{"compound": "amorphous Al2O3 bearing 7.2 fluorine atoms per square nanometer", "system": "reaction aniline → NHPh* + H* (by N-H scission), 1.11 nm² supercell", "method": "r²SCAN+rVV10", "remark": "this method missed its lab check on barriers; one patch of a glass that a learned potential made; the slab has a lower form", "saddle-point energy relative to the isolated reactants [eV]": -0.13}
{"compound": "a-InGaZnO4 at a low density of 5.24 g/cm³", "system": "O atom (neighbours Zn at 1.92 Å (which has 4 O), Zn at 1.97 Å (4 O), Zn at 2.13 Å (4 O), In at 2.17 Å (6 O)), defect-free, melt-quenched sample 5", "method": "HSE06 ΔSCF on r²SCAN geometries", "remark": "not checked against measurements; a learned potential made the glass", "O 1s core-level binding energy shift relative to the O average in the defect-free film [eV]": -0.44}